With PBE0-D3(BJ)/SMD//B3LYP-D4, we obtain for the cleavage of the Mo–O bond by HF in water for the MoO2(OH)-OMoO2OH cluster model of MoO3 (plus 3 explicit H2O, etchant conc. 1 M, route beginning with attachment of the incoming group to the metal) (remark: this method missed its lab check; includes the metal's uptake of water; the metal may hold too few waters; forms with a further bridge, which can be much lower, were left out) a G(reactant complex) − G(separated reactants) at 25 °C of 2.6 kJ mol⁻¹, a G_rel of the Mo–F bond-forming, H-transfer transition state TS1 (25 °C, zero at separated reactants) of 18.7 kJ mol⁻¹, a Gibbs free energy of the intermediate (bond intact, new non-water ligand on the metal) relative to the separated reactants at 25 °C of -15.1 kJ mol⁻¹, a G(TS2) − G(separated reactants) for the Mo–O bond-breaking step at 25 °C of 27.0 kJ mol⁻¹ and a Gibbs free energy change from the separated reactants to the product complex at 25 °C of 3.3 kJ mol⁻¹.
With ωB97M-V/SMD//B3LYP-D4, we obtain for Sn–O bond cleavage in Sn(CH3)(OH)2-OSn(OH)2CH3 (tin-oxo photoresist cluster model) by NH3 in aqueous solution (plus 3 explicit H2O, etchant conc. 1 M, route beginning with attachment of the incoming group to the metal) (remark: this method missed its lab check; includes the metal's uptake of water; the metal may hold too few waters; forms with a further bridge, which can be much lower, were left out) a G(reactant complex) − G(separated reactants) at 25 °C of 7.1 kJ mol⁻¹, a ΔG‡(TS1) vs. separated reactants (Sn–N formation, 25 °C) of 19.9 kJ mol⁻¹, a ΔG of the first intermediate (bond unbroken, new non-aqua ligand on the metal) vs. separated reactants at 25 °C of -9.5 kJ mol⁻¹, a Gibbs energy ΔG at 25 °C of transition state 2 (2 hydrogen transfers) referenced to infinitely separated reactants of 15.4 kJ mol⁻¹, a free energy of intermediate 2, with the bond unbroken and a new non-aqua ligand on the metal centre, relative to the isolated reactants at 25 °C of -29.9 kJ mol⁻¹ and a Gibbs free energy of TS3 (Sn-O bond cleavage) relative to the separated reactants at 25 °C of -5.3 kJ mol⁻¹.
Calculations on the cleavage of the In–P bond by HCl in water for the In(OH)2(H2O)-PH2 cluster model of InP (3 additional explicit water molecules, 1 M preassociated etchant, incoming ligand binds to the metal first) with PBE0-D3(BJ)/SMD//B3LYP-D4 (remark: this method missed its lab check; includes the metal's uptake of water; the metal may hold too few waters) yield a G(reactant complex) − G(separated reactants) at 25 °C of -50.5 kJ mol⁻¹, a ΔG‡(TS1) vs. separated reactants (In–Cl formation, 25 °C) of -36.5 kJ mol⁻¹, a ΔG of the first intermediate (bond unbroken, new non-aqua ligand on the metal) vs. separated reactants at 25 °C of -79.1 kJ mol⁻¹, a Gibbs free energy change from the isolated reactants to the second transition state (hydrogen transfer) at 25 °C of 3.7 kJ mol⁻¹, a free energy of intermediate 2, with the bond unbroken and a new non-aqua ligand on the metal centre, relative to the isolated reactants at 25 °C of -28.3 kJ mol⁻¹ and a Gibbs free energy of TS3 (In-P bond cleavage) relative to the separated reactants at 25 °C of -22.2 kJ mol⁻¹.
Calculations on water attack on a Si(OH)3-CH2SiH3 cluster representing SiC or SiCO with Si–C bond rupture in aqueous medium (associative reaction in pure water with 3 more waters included explicitly) with r2SCAN-D4/SMD//B3LYP-D4 (remark: this method missed its lab check) yield a G(reactant complex) − G(separated reactants) at 25 °C of 6.9 kJ mol⁻¹, a free energy of the adduct intermediate relative to the isolated reactants at 25 °C of 96.7 kJ mol⁻¹, a Gibbs free energy of TS2 (Si–C bond cleavage with 2 H transfers) relative to the separated reactants at 25 °C of 166.6 kJ mol⁻¹ and a Gibbs free energy change from the separated reactants to the product complex at 25 °C of -74.8 kJ mol⁻¹.
With ωB97M-V/SMD//B3LYP-D4, we obtain for the aqueous cleavage of the Si-Ge bond of SiH(GeH3)F-GeH3 (a cluster model of SiGe) by HF (3 further explicit waters, etchant at 1 mol/L, associative path) (remark: this method missed its lab check) a G(reactant complex) − G(separated reactants) at 25 °C of 27.2 kJ mol⁻¹, a G_rel of the Si–F bond-forming, H-transfer transition state TS1 (25 °C, zero at separated reactants) of 28.0 kJ mol⁻¹, a Gibbs free energy of the first intermediate (adduct) relative to the separated reactants at 25 °C of 23.4 kJ mol⁻¹, a G(TS2) − G(separated reactants) for the Si–Ge bond-breaking step at 25 °C of 72.8 kJ mol⁻¹, a G(INT2) − G(separated reactants) at 25 °C (bond broken, new group on the center) of 55.5 kJ mol⁻¹ and a TS3 free energy referenced to the free reactants (H transfer, 25 °C) of 78.6 kJ mol⁻¹.
Calculations on Si–Si bond cleavage in SiH2(OH)-Si(SiH3)2GeH3 (SiGe cluster model) by H2O in aqueous solution (model with 3 extra explicit waters, reacting directly in pure water without forming an adduct) with LC-ωPBE-D3(BJ)/SMD//B3LYP-D4 (remark: this method missed its lab check) yield a G(reactant complex) − G(separated reactants) at 25 °C of 15.0 kJ mol⁻¹, a Gibbs energy of activation Δ‡G at 25 °C for step 1 (silicon–oxygen bond formation, silicon–silicon bond cleavage and hydrogen transfer) referenced to the separated reactants of 88.9 kJ mol⁻¹, a ΔG of the intermediate vs. separated reactants (bond broken, new group bound to the center, 25 °C) of 69.2 kJ mol⁻¹, a Gibbs free energy change from the isolated reactants to the second transition state (hydrogen transfer) at 25 °C of 65.2 kJ mol⁻¹ and a Gibbs free energy change from the separated reactants to the product complex at 25 °C of -64.9 kJ mol⁻¹.
Calculations on the oxidation by H2O2(aq) combined with H3O⁺ of the germanium-silicon bond in the Ge(SiH3)(OH)2-SiH3 cluster used to model SiGe (3 extra explicit H2O, preassociated etchant at 1 mol/L, multistep oxidation) with LC-ωPBE-D3(BJ)/SMD//B3LYP-D4 (remark: this method missed its lab check) yield a G(reactant complex) − G(separated reactants) at 25 °C of 3.6 kJ mol⁻¹, a free energy ΔG of the first reaction intermediate (scissile bond intact) relative to the separate reactants at 25 °C of 75.7 kJ mol⁻¹, a G(TS2) − G(separated reactants) for the Ge–Si bond-breaking step at 25 °C of 101.8 kJ mol⁻¹, a G(INT2) − G(separated reactants) at 25 °C (bond cleaved, no new bond in its place) of 32.0 kJ mol⁻¹, a Gibbs energy of the third transition state relative to the separated reactants (Ge-O forms, O-O breaks and 2 H transfers, 25 °C) of 101.8 kJ/mol and a Gibbs free energy change from the separated reactants to the product complex at 25 °C of -447.9 kJ mol⁻¹.
Calculations on the aqueous cleavage of the Si-O bond of SiF3-OPO(OH)2 (a cluster model of phosphosilicate glass) by water (helped by H3PO4) (explicit solvation by 3 further H2O, 1 mol dm⁻³ etchant, by an associative mechanism) with ωB97M-V/C-PCM//B3LYP-D4 (remark: this method missed its lab check) yield a G(reactant complex) − G(separated reactants) at 25 °C of 7.9 kJ mol⁻¹, a ΔG‡(TS1) vs. separated reactants (Si–O formation, 25 °C) of 13.1 kJ mol⁻¹, a Gibbs free energy of the first intermediate (adduct) relative to the separated reactants at 25 °C of -3.9 kJ mol⁻¹, a Gibbs free energy change from the isolated reactants to the second transition state (hydrogen transfer) at 25 °C of 17.5 kJ mol⁻¹, a Gibbs free energy of the second intermediate (adduct) relative to the separated reactants at 25 °C of -21.2 kJ mol⁻¹ and a Gibbs free energy of TS3 (Si-O bond cleavage) relative to the separated reactants at 25 °C of 6.9 kJ mol⁻¹.